Calculated properties

| Crystal | Space group | Case | Theory | Remark | Result |
|---|---|---|---|---|---|
| VZr2N3(10-10) | P-3m1 | slab thickness = 8.1 Å | DFT-PBEsol | doubtful | density of states within about 0.2 eV of the Fermi level 0.514 states/eV per atom |
| B2CTe | R3m | nanosheet, 1-layer | DFT-PBEsol | - | density of states within about 0.2 eV of the Fermi level 0.397 states/eV per atom |
| NbTa2C3 | P-3m1 | substitutional P impurity at the C site (PC) (next to 3 Nb and 3 Ta), 1 out of 12 | DFT (r2SCAN) | - | substitution energy 1.73 eV |
| GeSi2O6 | C2 | - | DFT-PBE | - | lattice constant a 8.802 Å; lattice constant b 5.000 Å; lattice constant c 5.586 Å; β of the conventional cell 90.67 ° |